Calculated properties

[r2SCAN on r2SCAN+rVV10 geometries] amorphous HfO2 with 6.7 OH per nm², Si atom (bonded to H and 3 C) of intact adsorbed SiHMe3, coverage 0.84 per nm² (remark: one small patch, and a learned potential made the glass): initial-state Bader charge of Si (no core hole) = 2.76 e, Si Bader charge (core-hole state, incl. hole charge) = 1.81 e, increase in the adsorbate's Bader electron population with the core hole (an overestimate of the charge transfer) = 0.12
[r2SCAN on r2SCAN+rVV10 geometries] clean RuAl(110), Si atom (in C6H15NSi; bonded to H and N, and to 2 Ru and Al of the surface) of reacted SiH3(NiPr2) (split into C6H15NSi (on Al and Ru) and 2 × H (on Ru)), at a coverage of 1.00/nm² (remark: other products may be lower): initial-state Bader charge of Si (no core hole) = 1.80 e, Si Bader charge (core-hole state, incl. hole charge) = 0.81 e, increase in the adsorbate's Bader electron population with the core hole (an overestimate of the charge transfer) = 1.53
[r2SCAN on r2SCAN+rVV10 geometries] a-SiO2 (4.1 OH/nm²), Si atom (in a molecule with no bond to the surface; bonded to 3 O and C) of intact adsorbed (3-aminopropyl)triethoxysilane, at a coverage of 0.69/nm² (remark: one small patch, and a learned potential made the glass; the surface is metastable, as it has a lower form): initial-state Bader charge of Si (no core hole) = 3.09 e, Si Bader charge (core-hole state, incl. hole charge) = 2.91 e, increase in the adsorbate's Bader electron population with the core hole (an overestimate of the charge transfer) = 0.06
[r2SCAN on r2SCAN+rVV10 geometries] pristine NiSi(010) in the Pnma setting with b as the smallest lattice parameter, surface Si atom (bonded to 4 Ni and Si, and to B of the adsorbate; 0.1 Å above the adsorbate-free surface's top heavy atom) beside reacted BF3 (split into BF2 (on Si) and F (on Si)), at a coverage of 0.89/nm² (remark: the thin slab distorts; the surface is metastable, as it has a lower form; other products may be lower): initial-state Bader charge of Si (no core hole) = 0.73 e, Si Bader charge (core-hole state, incl. hole charge) = -0.49 e
[r2SCAN meta-GGA] zinc blende GaAs, substitutional oxygen impurity at the arsenic site neighboring a substitutional silicon impurity at the gallium site, charge +2, atom: Si with 1 O at 1.63 Å and 3 As at 2.40 to 2.48 Å, part of the defect: ground-state partial charge on silicon from Bader analysis = 1.81 e
[r2SCAN on r2SCAN+rVV10 geometries] H-terminated Si(111) (one H per top-layer Si atom), surface Si atom (bonded to 2 Si, and to 2 O of the adsorbate; 0.5 Å above the adsorbate-free surface's top heavy atom) beside intact adsorbed RuO4, at a coverage of 0.87/nm² (remark: at best metastable, as a reacted form is lower; a bond of the surface opens): initial-state Bader charge of Si (no core hole) = 1.50 e, Si Bader charge (core-hole state, incl. hole charge) = 0.75 e
[r2SCAN meta-GGA] β-Si3N4, substitutional carbon impurity at the nitrogen site neighboring an oxygen interstitial defect, +1 charge state, on the 3-fold coordinated N site (N–Si = 1.73 Å): Si Bader charge (one atom, 2.1 Å from the defect center) = 3.04 e, Si Bader charge (one atom, 2.2 Å from the defect center) = 3.10 e, Si Bader charge (one atom, 2.3 Å from the defect center) = 3.03 e, N Bader charge (one atom, 2.7 Å from the defect center) = -2.30 e, N Bader charge (mean of 2 atoms, 2.8 Å from defect centre) = -2.27 e, N Bader charge (mean of 3 atoms, 2.9 Å from defect centre) = -2.29 e
[r2SCAN on r2SCAN+rVV10 geometries] clean CoSi2(111) with the surface stacking sequence Si/Co/Si, surface Si atom (bonded to 3 Co and 3 Si, and to F of the adsorbate; level with the adsorbate-free surface's top heavy atom) beside reacted SF6 (split into F3S (on Co) and 3 × F (on Si)), at a coverage of 0.91/nm² (remark: other products may be lower): initial-state Bader charge of Si (no core hole) = 1.20 e, Si Bader charge (core-hole state, incl. hole charge) = 0.39 e
[r2SCAN meta-GGA] InN [P63mc, no. 186], Si solute atom at an In lattice site near the I2 SF on (0001), in the q = +1 charge state: net atomic charge of Si from Bader analysis, site nearest the fault plane = 3.09 e, nearest-neighbor distance of Si on the site nearest the fault plane = 1.808 Å, Bader charge on Si in the bulk-like region far from the fault = 3.10 e, nearest-neighbor distance of Si far from the fault = 1.803 Å
[r2SCAN meta-GGA] Si2N2O [Cmc21], O on N's site next to a vacancy of Si, charge -3, atom: Si with 3 O at 1.60 to 1.67 Å and 1 N at 1.73 Å, part of the defect: ground-state partial charge on silicon from Bader analysis = 3.19 e, change in Si Bader charge relative to the perfect crystal = 0.06 e
[r2SCAN on r2SCAN+rVV10 geometries] hydroxylated α-Al2O3(0001) surface with 15.3 bridging OH groups per nm², Si atom (in Cl3Si; bonded to 3 Cl, and to O of the surface) of the adsorbed product of the step O-H* + SiCl4 → O-SiCl3* + HCl, at a coverage of 0.73/nm² (remark: the product may have lower forms): initial-state Bader charge of Si (no core hole) = 2.99 e, Si Bader charge (core-hole state, incl. hole charge) = 2.61 e, increase in the adsorbate's Bader electron population with the core hole (an overestimate of the charge transfer) = 0.31
[r2SCAN on r2SCAN+rVV10 geometries] gaseous methoxytrimethylsilane (SiMe3(OMe)), Si atom (bonded to O and 3 C), one molecule in free space: initial-state Bader charge of Si (no core hole) = 2.90 e, Si Bader charge (core-hole state, incl. hole charge) = 2.20 e
[r2SCAN on r2SCAN+rVV10 geometries] Mo(110), with half a layer of O in threefold hollows (2×1), Si atom (in H6NSi3; bonded to 2 H and N, and to Mo of the surface) of reacted trisilylamine (split into H6NSi3 (on Mo and O) and 3 × H (on Mo)), coverage 0.89 per nm² (remark: other products may be lower): initial-state Bader charge of Si (no core hole) = 1.92 e, Si Bader charge (core-hole state, incl. hole charge) = 1.29 e, increase in the adsorbate's Bader electron population with the core hole (an overestimate of the charge transfer) = 0.81
[r2SCAN on r2SCAN+rVV10 geometries] bare TiN(100), Si atom (bonded to 3 Cl, and to Ti of the surface) of intact adsorbed Si2Cl6, coverage 0.86 per nm² (remark: partly dissociated, with a bond stretched by over 18%): initial-state Bader charge of Si (no core hole) = 1.55 e, Si Bader charge (core-hole state, incl. hole charge) = 1.00 e, increase in the adsorbate's Bader electron population with the core hole (an overestimate of the charge transfer) = 0.82
[r2SCAN on r2SCAN+rVV10 geometries] clean (001) face of TiSi2 in the C54 structure, Si atom (bonded to 3 H and N, and to Si and Ti of the surface) of intact adsorbed trisilylamine, at a coverage of 0.64/nm² (remark: the thin slab distorts; the surface is metastable, as it has a lower form; at best metastable, as a reacted form is lower; a bond of the surface opens): initial-state Bader charge of Si (no core hole) = 2.00 e, Si Bader charge (core-hole state, incl. hole charge) = 1.08 e, increase in the adsorbate's Bader electron population with the core hole (an overestimate of the charge transfer) = 1.04
[r2SCAN on r2SCAN+rVV10 geometries] bare (111)-oriented copper surface, Si atom (in Br3Si; bonded to 3 Br, and to 3 Cu of the surface) of reacted SiBr4 (split into Br3Si (on Cu) and Br (on Cu)), at a coverage of 1.14/nm² (remark: other products may be lower): initial-state Bader charge of Si (no core hole) = 1.54 e, Si Bader charge (core-hole state, incl. hole charge) = 0.65 e, increase in the adsorbate's Bader electron population with the core hole (an overestimate of the charge transfer) = 1.02
[r2SCAN on r2SCAN+rVV10 geometries] Ir(111), with a quarter layer of O in fcc hollows (2×2), Si atom (in ClSi; bonded to Cl, and to O and 2 Ir of the surface) of reacted SiH3Cl (split into ClSi (on Ir and O), 2 × H (on Ir) and OH (with O from the slab, with no bond to the surface)), coverage 0.98 per nm² (remark: other products may be lower): initial-state Bader charge of Si (no core hole) = 2.52 e, Si Bader charge (core-hole state, incl. hole charge) = 1.61 e, increase in the adsorbate's Bader electron population with the core hole (an overestimate of the charge transfer) = 1.67
[r2SCAN on r2SCAN+rVV10 geometries] bare Rh(111), Si atom (bonded to N and 3 C) of intact adsorbed SiMe3(NMe2), coverage 1.01 per nm²: initial-state Bader charge of Si (no core hole) = 2.84 e
[r2SCAN meta-GGA] ZrHfO4 [Pc, no. 7], substitutional silicon impurity at the hafnium site neighboring a native oxygen interstitial, polar orthorhombic phase, Hf and Zr in alternate (001) planes, charge -2, on the O site with 2 Hf at 2.04 to 2.13 Å and 1 Zr at 2.17 Å and the O site with 2 Zr at 2.03 to 2.16 Å and 1 Hf at 2.13 Å, atom: Si with 4 O at 1.66 to 1.70 Å, part of the defect: ground-state partial charge on silicon from Bader analysis = 3.17 e
[r2SCAN meta-GGA] Nb2N [P-31m, no. 162], substitutional silicon impurity at the nitrogen site, most favorable crystallographically distinct site: QTAIM atomic charge q(Si) = -1.19 e, magnetic moment on the Si atom = 0.0 μ_B, relaxation volume = 14.0 Å3, minimum Si-Nb distance = 2.37 Å
[r2SCAN meta-GGA] 4H-SiC, substitutional boron impurity at the silicon site neighboring a carbon monovacancy, 4H host, complex of charge -1 spanning the C site (4 Si atoms 1.88–1.90 Å away) and the Si site (4 C atoms 1.88–1.89 Å away) (remark: the vacancy's electrons may be shared out unevenly): Si Bader charge (one atom, 5.5 Å from the defect center) = 2.75 e
[r2SCAN meta-GGA] hexagonal La2O3 [P-3m1], Si on La's site, charge -1, atom: Si with 3 O at 1.72 to 1.82 Å, part of the defect: ground-state partial charge on silicon from Bader analysis = 1.77 e
[r2SCAN on r2SCAN+rVV10 geometries] bare W(110), Si atom (in C5H15N2Si; bonded to 2 N and C, and to 2 W of the surface) of reacted SiMe2(NMe2)2 (split into C5H15N2Si (on W) and CH3 (on W)), coverage 0.88 per nm² (remark: other products may be lower): initial-state Bader charge of Si (no core hole) = 1.89 e, Si Bader charge (core-hole state, incl. hole charge) = 1.35 e, increase in the adsorbate's Bader electron population with the core hole (an overestimate of the charge transfer) = 0.92
[r2SCAN meta-GGA] HfSiO4 [I41/amd, no. 141], hydrogen interstitial defect, charge +1, atom: Si with 4 O at 1.60 to 1.71 Å, 2.2 Å from the defect: ground-state partial charge on silicon from Bader analysis = 3.18 e, change in Si Bader charge relative to the perfect crystal = -0.01 e
[r2SCAN on r2SCAN+rVV10 geometries] hydroxylated MgO(111), with 13.1 bridging OH per nm², Si atom (in C3H9Si; bonded to 3 C, and to O of the surface) of the adsorbed product of the step O-H* + SiMe3(NMe2) → O-SiMe3* + HNMe2, coverage 1.09 per nm² (remark: the product may have lower forms): initial-state Bader charge of Si (no core hole) = 2.91 e, Si Bader charge (core-hole state, incl. hole charge) = 2.26 e, increase in the adsorbate's Bader electron population with the core hole (an overestimate of the charge transfer) = 0.27
[r2SCAN on r2SCAN+rVV10 geometries] Si0.5Ge0.5(100)-(2×1):H with one H per dimer atom, surface Si atom (bonded to H, Si and Ge, and to Cl of the adsorbate; level with the adsorbate-free surface's top heavy atom) beside reacted GeCl4 (split into Cl3Ge (on Ge) and Cl (on Si)), at a coverage of 0.82/nm² (remark: one random arrangement of the alloy; other products may be lower): initial-state Bader charge of Si (no core hole) = 1.36 e, Si Bader charge (core-hole state, incl. hole charge) = 0.43 e
[r2SCAN on r2SCAN+rVV10 geometries] Ru(0001), with a quarter layer of O in hcp hollows (2×2), Si atom (in C3H9Si; bonded to 3 C, and to O of the surface) of reacted SiHMe3 (split into C3H9Si (on O) and H (on Ru)), coverage 0.99 per nm² (remark: other products may be lower): initial-state Bader charge of Si (no core hole) = 2.88 e, Si Bader charge (core-hole state, incl. hole charge) = 2.21 e, increase in the adsorbate's Bader electron population with the core hole (an overestimate of the charge transfer) = 0.38
[r2SCAN meta-GGA] Si on Ta's site in amorphous TaN, mean over sites (remark: a learned potential made the glass): electrons lost by Si according to Bader charge analysis = 2.01 e, QTAIM atomic volume of Si = 7.9 Å3, local magnetic moment of Si = 0.0 μ_B, shortest interatomic distance from Si = 1.75 Å